Calculated properties

According to r2SCAN on r2SCAN+rVV10 geometries, a Cl atom (in Cl2Ti; bonded to Ti, and to Co of the surface; one of 2 alike) of the adsorbed product of the step TiCl3* → TiCl2* + Cl* (earlier: TiCl4 dissociates at its bond to Cl) on pristine cobalt (0001) substrate (coverage 1.19 per nm²) (remark: the product may have lower forms) has a Bader charge of Cl (ground state) of -0.63 e, a Bader charge of Cl (with the core hole, counting its charge) of -0.03 e, an adsorbate's gain of Bader electrons with the core hole (which overstates the charge transfer) of 0.67 and a range of the initial-state Cl 2p3/2 shifts over the like atoms (highest less lowest) of 0.06 eV.